Calculated properties

According to DFT-HSE06, monoclinic Tl2BaSn2S4 [C2/m] has a calculated band gap of 0.85 eV.

According to DFT-HSE06, rhombohedral NaV3Br8 [R-3m] has a calculated band gap of 0.50 eV.

According to DFT-HSE06, orthorhombic Mg5Ga2As6 [Pbam] has a calculated band gap of 0.10 eV.

According to DFT-HSE06, RbAlVF6 [Imma] has a calculated band gap of 3.55 eV.

At the DFT-HSE06 level, KPb2SbCl8 [P2/m] shows a calculated band gap of 3.10 eV.

According to DFT-r2SCAN, rhombohedral IrPt2Au [R-3m] has a calculated band gap of 0.00 eV.

At the DFT-HSE06 level, BaEuI2F2 [P4mm] shows a calculated band gap of 3.38 eV.

According to DFT-r2SCAN, orthorhombic Ru2Ir [Cmcm] has a calculated band gap of 0.00 eV.

At the GW (G₀W₀@r²SCAN) level, trigonal silver indium molybdate (AgInMo2O8) [P-3m1] shows a calculated band gap of 5.65 eV. As measured, AgInMo2O8 (phase not stated) has an optical gap of 2.25 eV (powder, nanostructure, hydrothermal nanosheets, from absorption edge, UV-vis diffuse reflectance).

According to r²SCAN+rVV10, FrH2Cl [Pmmn] has a calculated band gap of 5.45 eV.

At the DFT-HSE06 level, monoclinic La(SeO4)F [C2/m] shows a calculated band gap of 6.42 eV.

At the DFT-HSE06 level, triclinic RbAu(SeO4)2 [P-1] shows a calculated band gap of 3.63 eV.

At the r²SCAN+rVV10 level, tetragonal Al2SbP [P-4m2] shows a calculated band gap of 0.90 eV.

According to DFT-HSE06, Ba4CoI2O12 [R-3m] has a calculated band gap of 3.01 eV.

At the DFT-r2SCAN level, monoclinic CaScAlSiO6 [C2] shows a calculated band gap of 5.35 eV.

According to DFT-HSE06, monoclinic KFeGaF6 [C2/c] has a calculated band gap of 3.69 eV.